{"compound": "180° domain wall of (010) orientation in HfO2 in its polar orthorhombic Pca2_1 structure", "system": "with the tetragonal pattern reversed and the polar layers in register, which is locally Pbca, strained across the polar axis by +1.5% along a and 0% along b", "method": "r2SCAN+rVV10", "mean bond length of Hf (inside a domain) [Å]": 2.151, "mean bond length of Hf (at the wall) [Å]": 2.149, "mean bond length of Hf (at the moving wall's transition state) [Å]": 2.179}